Computed values

Formula  Case  Theory  Remark  Result
P substituting for Ni at the coincidence interface of NiAl(110) with two sheets of graphene  substituting on the most compressed Ni site, one solute atom per 1.04 nm², matched at 9:20 surface cells, rotated by 30°, graphene strained by 0.8% and -1.2%  r2SCAN+rVV10  not checked against measurements; an idealized interface, with no sites tried inside the graphene  segregation energy from a substitutional site in bulk NiAl (negative if bound) -0.65 eV
gas-phase abstraction Rh(MeCp)(chd) + Cl → Rh(cyclo[CH2CHCHCHCHCH])(MeCp) + HCl  chd: 1,3-cyclohexadiene  PW6B95-D3(BJ)//ωB97X-D3(BJ)  the same calculation in ωB97M-V missed its lab check on transition metals' reaction enthalpies  reaction enthalpy at 298 K -95.4 kJ/mol
Ca/Ge co-substituted wurtzite AlN with cation-site fractions of 4.17% Ca and 4.17% Ge  zero pressure, single Al44Ca2Ge2N48 SQS realization, uniform (no nucleation or domain walls) switching through the layered hexagonal structure  DFT-LDA  the same calculation in r2SCAN+rVV10 missed its lab check; real films switch at far lower fields  intrinsic coercive field from the path's steepest slope (forward) 28.7 MV/cm; intrinsic coercive field from the path's steepest slope (backward) 29.1 MV/cm
interstitial O near the interface of Al2O3 on cation-terminated In0.5Ga0.5As(001)  0.7 Å into the In0.5Ga0.5As from interface 2, the lower cation-terminated (001) face of In0.5Ga0.5As against Al2O3, bonded to 1 Al + 1 Ga + 1 In at charge 0, bonded to 1 Al + 1 Ga at charge -2  TASK  one site in one model; the defect moves or rebonds away from this site; not converged with the cell's size; the same calculation in HSE06 missed its lab check  transition level above valence band of In0.5Ga0.5As (0/-2) 0.53 eV